| formula | system | method | remark | initial-state O 1s binding-energy shift (relative to its element's mean in the defect-free film) [eV] | initial-state O 1s binding-energy shift (relative to the same atom without the defect) [eV] |
|---|---|---|---|---|---|
| low-density a-InGaZnO$_4$ (ρ = 4.75 g/cm³) | O atom (bonded to 3 In and 1 Zn; 3.17 Å from the defect) at an O vacancy holding one H (charge +1; as H on metal; the missing O was bonded to 3 In; nearest metals In at 2.0 Å, In at 2.2 Å, In at 2.3 Å, Ga at 3.2 Å and Zn at 3.6 Å) | r2SCAN meta-GGA | not checked against measurements; a learned potential made the glass; without the cell's charged background, about 0.2 eV higher per unit of positive charge; with the core hole its sign may differ | 0.27 | 0.16 |
| am-Ga$_2$O$_3$ | O atom (bonded to 3 Ga; 2.58 Å from the defect) at interstitial H (charge -1; as H on metal; nearest metals Ga at 1.6 Å, Ga at 2.5 Å, Ga at 2.6 Å, Ga at 2.8 Å and Ga at 3.7 Å) | r2SCAN meta-GGA | not checked against measurements; a learned potential made the glass; usually not the lowest form at this charge; includes a lasting rearrangement of the glass; without the cell's charged background, about 0.2 eV higher per unit of positive charge; with the core hole its sign may differ | 0.10 | -0.17 |
| amorphous In-Ga mixed oxide with a molar In-to-Ga ratio of 2:1 | O atom (bonded to 2 In and 2 Ga; to 1 In and 2 Ga without the defect; 2.85 Å from the defect) at an O vacancy holding one H (charge -1; as H on metal; the missing O was bonded to 2 In and 1 Ga; nearest metals In at 1.4 Å, In at 1.9 Å, Ga at 2.2 Å, In at 3.4 Å and In at 3.4 Å) | r2SCAN meta-GGA | not checked against measurements; a learned potential made the glass; metals trap two of the electrons, and in HSE06 such forms are almost never as stable as charge +1; without the cell's charged background, about 0.2 eV higher per unit of positive charge; with the core hole its sign may differ | -0.30 | 0.27 |